Simulation summary

LaPtAl in Pnma, r2SCAN structure, axes b < a < c | LAK + Boltzmann transport with a constant mean free path (remark: the same calculation in r2SCAN missed its lab check; the mean Hall coefficient's sign depends on the scattering that is assumed) | weak-field ordinary Hall coefficient at 295 K with the magnetic field along the a axis: -0.582 ×10⁻¹⁰ m³/C | low-field Hall coefficient R_0 for H ∥ b at T = 295 K: -14.3 ×10⁻¹⁰ m³/C | ordinary weak-field Hall coefficient at 295 K with the field along the c axis (negative for electron-like carriers): -1.53 ×10⁻¹⁰ m³/C | directionally averaged low-field Hall coefficient R_0 at T = 295 K: -5.46 ×10⁻¹⁰ m³/C
LiCu2Ge in Fm-3m | r2SCAN + Boltzmann transport with electron-phonon scattering (remark: this method missed its lab check on Hall coefficients for a constant mean free path) | ordinary low-field Hall coefficient R_H at 295 K (negative for electrons): 1.33 ×10⁻¹⁰ m³/C | lattice-scattering-limited Hall mobility at 295 K: 19 cm²/Vs
Li5Sn2 in R-3m, r2SCAN structure | r2SCAN + Boltzmann transport with a constant mean free path (remark: this method missed its lab check) | weak-field ordinary Hall coefficient at 295 K with the magnetic field along the a axis: 2.90 ×10⁻¹⁰ m³/C | ordinary weak-field Hall coefficient at 295 K with the field along the c axis (negative for electron-like carriers): 2.27 ×10⁻¹⁰ m³/C | directionally averaged low-field Hall coefficient R_0 at T = 295 K: 2.69 ×10⁻¹⁰ m³/C
niobium trisulfide-HP, r2SCAN structure, axes b < a < c | PBEsol + Boltzmann transport with a constant relaxation time (remark: the same calculation in r2SCAN missed its lab check on Hall coefficients for a constant mean free path; without dispersion, so weakly bound layers or chains may lie too far apart; a component's sign depends on the scattering that is assumed; so anisotropic that a polycrystal's value can lie far from the mean; numerically unsure, as it hardly conducts in one direction) | directionally averaged low-field Hall coefficient R_0 at T = 295 K: -33.2 ×10⁻¹⁰ m³/C
LaNiZn in P-62m, r2SCAN structure | PBEsol + Boltzmann transport with a constant relaxation time (remark: the same calculation in r2SCAN missed its lab check on Hall coefficients for a constant mean free path) | weak-field ordinary Hall coefficient at 295 K with the magnetic field along the a axis: -2.26 ×10⁻¹⁰ m³/C | ordinary weak-field Hall coefficient at 295 K with the field along the c axis (negative for electron-like carriers): 2.74 ×10⁻¹⁰ m³/C | directionally averaged low-field Hall coefficient R_0 at T = 295 K: -0.595 ×10⁻¹⁰ m³/C
PbNb3S6 in P63/mcm, r2SCAN structure | r2SCAN + Boltzmann transport with a constant relaxation time (remark: this method missed its lab check on Hall coefficients for a constant mean free path; so anisotropic that a polycrystal's value can lie far from the mean; numerically unsure, as it hardly conducts in one direction) | weak-field ordinary Hall coefficient at 295 K with the magnetic field along the a axis: 4.98 ×10⁻¹⁰ m³/C | ordinary weak-field Hall coefficient at 295 K with the field along the c axis (negative for electron-like carriers): 14.7 ×10⁻¹⁰ m³/C | directionally averaged low-field Hall coefficient R_0 at T = 295 K: 8.23 ×10⁻¹⁰ m³/C
Hf3As2 in Pnma, r2SCAN structure, axes b < c < a | r2SCAN + spin-orbit coupling + Boltzmann transport with a constant relaxation time (remark: the same calculation in r2SCAN missed its lab check on Hall coefficients for a constant mean free path) | weak-field ordinary Hall coefficient at 295 K with the magnetic field along the a axis: -10.5 ×10⁻¹⁰ m³/C | low-field Hall coefficient R_0 for H ∥ b at T = 295 K: -42.8 ×10⁻¹⁰ m³/C | ordinary weak-field Hall coefficient at 295 K with the field along the c axis (negative for electron-like carriers): -5.15 ×10⁻¹⁰ m³/C | directionally averaged low-field Hall coefficient R_0 at T = 295 K: -19.5 ×10⁻¹⁰ m³/C
Pd2Sb in Cmc21, r2SCAN structure, axes a < c < b | LAK + Boltzmann transport with a constant mean free path (remark: the same calculation in r2SCAN missed its lab check; a component's sign depends on the scattering that is assumed) | weak-field ordinary Hall coefficient at 295 K with the magnetic field along the a axis: -12.5 ×10⁻¹⁰ m³/C | low-field Hall coefficient R_0 for H ∥ b at T = 295 K: 5.93 ×10⁻¹⁰ m³/C | ordinary weak-field Hall coefficient at 295 K with the field along the c axis (negative for electron-like carriers): 1.07 ×10⁻¹⁰ m³/C | directionally averaged low-field Hall coefficient R_0 at T = 295 K: -1.82 ×10⁻¹⁰ m³/C